Calculated properties

* lanthanum gallium garnet in Ia-3d, 600 K: DFT-r2SCAN median heat-carrier MFP 96 nm, median group velocity of heat-carrying phonons 3.3 km s⁻¹, κ-weighted median phonon relaxation time 18 ps
* gillespite-type CaCrSi4O10, 300 K: r2SCAN+U median heat-carrier MFP 3.4 nm, κ-weighted median phonon relaxation time 1.5 ps